{"compound": "wurtzite zinc(II) oxide", "space_group": "P6₃mc, hexagonal", "system": "interstitial B (Bᵢ), each chemical potential set to the energy per atom of the pure element", "method": "rev-vdW-DF2 with HSE06 band edges", "remark": "a lower state may be missing; an unsure finite-size correction; not checked against measurements", "formation energy with Fermi level in mid gap [eV]": -1.01, "most stable charge with Fermi level in mid gap [e]": 3}
{"compound": "α-germanium monotelluride", "system": "Mo dopant on a Ge site (Mo_Ge), each chemical potential set to the energy per atom of the pure element", "method": "r2SCAN+rVV10 with HSE06 band edges", "remark": "not checked against measurements", "formation energy with Fermi level in mid gap [eV]": 1.04, "most stable charge with Fermi level in mid gap [e]": 1}
{"compound": "GeSi₃", "space_group": "P4̄m2, tetragonal", "system": "Au dopant on a Ge site (Au_Ge), ordered alloy, chemical potentials referenced to the elemental phases", "method": "rev-vdW-DF2 with HSE06 band edges", "remark": "not checked against measurements", "formation energy with Fermi level in mid gap [eV]": 1.44, "most stable charge with Fermi level in mid gap [e]": 0.00}
{"compound": "ceria (CeO2)", "space_group": "Fm-3m", "system": "interstitial Zn, with the pure elements as reservoirs", "method": "r2SCAN with HSE06 band edges", "remark": "a lower state may be missing; not checked against measurements", "formation energy with Fermi level in mid gap [eV]": 0.54, "most stable charge with Fermi level in mid gap [e]": 2}